a C dangling bond (backed by three C, a C on a Si site of the top layer) near the interface of SiO2 on the polar faces of 4H-SiC (model 4), 0.9 Å into the 4H-SiC from interface 1, the Si face, (0001), of 4H-SiC against SiO2, total charge 0, reaction: C-H + HF → C-F + H2
functional: RPBE
remark: one path at one site in one model; an end point may not be fully relaxed; not checked against measurements
initial-state energy relative to the isolated neutral passivated site and gas-phase HF: 0.67 eV
energy of the final state with respect to the neutral passivated site alone and a free HF molecule: 1.67 eV
E(separated products) − E(separated reactants): 1.11 eV

SiO2 on a Si(001) substrate (model #2), Si dangling bond (backed by three Si, a centre of the Pb family) near the interface, 1.2 Å into the Si from interface 2, total charge 0, reaction: Si-H + HF → Si-F + H2
functional: HISS
remark: one path at one site in one model; not checked against measurements
initial-state energy relative to the isolated neutral passivated site and gas-phase HF: 0.07 eV
E(separated products) − E(separated reactants): -0.62 eV

Si4O5N2 on (001) silicon, Si dangling bond (backed by three Si, a centre of the Pb family) near the interface, 0.9 Å into the Si from interface 1, total charge 0, reaction: Si-H + HF → Si-F + H2
functional: HISS
remark: one path at one site in one model; the reactants have a lower arrangement; not checked against measurements
initial-state energy relative to the isolated neutral passivated site and gas-phase HF: 0.69 eV

silicon dangling bond back-bonded to three nitrogen atoms near the interface of Si3N4 on polar Al0.25Ga0.75N faces, 5.1 Å into the amorphous Si3N4 from interface 2, the N face, (000-1), of Al0.25Ga0.75N against Si3N4, total charge 0, reaction: Si-H + HF → Si-F + H2
functional: r²SCAN+rVV10
remark: one path at one site in one model; not checked against measurements
initial-state energy relative to the isolated neutral passivated site and gas-phase HF: -0.17 eV
energy at the top of the reaction barrier, taking the isolated uncharged passivated site plus HF in vacuum as zero: 1.52 eV
energy of the final state with respect to the neutral passivated site alone and a free HF molecule: 0.83 eV
E(separated products) − E(separated reactants): -1.40 eV

SiO2 on Si0.75Ge0.25(001) pseudomorphic to Si, Si dangling bond (backed by two Si and one Ge, a centre of the Pb family) near the interface, 0.9 Å into the Si0.75Ge0.25 from interface 1, total charge 0, reaction: Si-H + HF → Si-F + H2
functional: HSE06
remark: one path at one site in one model; not checked against measurements
initial-state energy relative to the isolated neutral passivated site and gas-phase HF: -0.16 eV
energy at the top of the reaction barrier, taking the isolated uncharged passivated site plus HF in vacuum as zero: 1.46 eV
E(separated products) − E(separated reactants): -0.77 eV

gallium dangling bond back-bonded to three nitrogen atoms near the interface of SiO2 on polar GaN faces, 0.7 Å into the GaN from interface 1, the Ga face, (0001), of GaN against SiO2, total charge 0, reaction: Ga-H + HF → Ga-F + H2
functional: HSE06
remark: one path at one site in one model; the H2 is bound to the site; an end point may not be fully relaxed; not checked against measurements
initial-state energy relative to the isolated neutral passivated site and gas-phase HF: -0.02 eV
E(separated products) − E(separated reactants): -0.45 eV

Si DB with Si_2O backbonding near the Al2O3/Si(001) interface, 0.6 Å into the Si from interface 1, the upper (001) face of Si against Al2O3, total charge 0, reaction: Si-H + HF → Si-F + H2
functional: HSE06
remark: one path at one site in one model; not checked against measurements
initial-state energy relative to the isolated neutral passivated site and gas-phase HF: -0.36 eV
energy at the top of the reaction barrier, taking the isolated uncharged passivated site plus HF in vacuum as zero: 1.34 eV
energy of the final state with respect to the neutral passivated site alone and a free HF molecule: -0.10 eV
E(separated products) − E(separated reactants): -0.92 eV

a Si dangling bond (backed by three N) near the interface of Si3N4 on the polar faces of GaN, 1.0 Å into the amorphous Si3N4 from interface 2, the N face, (000-1), of GaN against Si3N4, total charge 0, reaction: Si-H + HF → Si-F + H2
functional: r²SCAN+rVV10
remark: one path at one site in one model; not checked against measurements
initial-state energy relative to the isolated neutral passivated site and gas-phase HF: -0.74 eV
energy at the top of the reaction barrier, taking the isolated uncharged passivated site plus HF in vacuum as zero: 1.22 eV
energy of the final state with respect to the neutral passivated site alone and a free HF molecule: -0.55 eV
E(separated products) − E(separated reactants): -1.54 eV